Calculated properties

The type-B ledge (close-packed, with a triangular microfacet as its riser) on the (111)-oriented surface of cubic Pt [Fm-3m, no. 225] (no reconstruction, monolayer-high, from the (331) vicinal surface with 5.6 Å wide terraces) was studied in PBEsol (remark: the same calculation in r2SCAN+rVV10 missed its lab check), where its formation energy per step-edge period equals 421 meV and its step line energy equals 152.1 meV/Å.
The close-packed A-type ledge, whose riser is a square microfacet, on the (111) face (titanium termination) of cubic N1 Ti1 [Fm-3m, no. 225] (unreconstructed single-layer step, vicinal (112) surface, terrace width 6.9 Å, most stable edge termination in PBEsol at mid-range chemical potentials, lowest-coordinated atom 3-fold N, excess of 1.3 N atoms per period relative to bulk plus terraces) was studied in RPBE on rescaled PBEsol geometries (remark: the same calculation in r2SCAN+rVV10 missed its lab check; a single point with large forces left, so relaxing it would change the energy; the unreconstructed terrace may be unstable against steps), where its ledge energy per edge period with μ at the mean of its pure-element bounds equals -752 meV, its E<sub>step</sub> per unit length (μ midway between the pure-element limits) equals -248.4 meV/Å, its step formation energy per period in the Ti-rich limit (μ_Ti of pure Ti) equals 1294 meV and its step formation energy per period in the N-rich limit (μ_N of pure N) equals -2798 meV.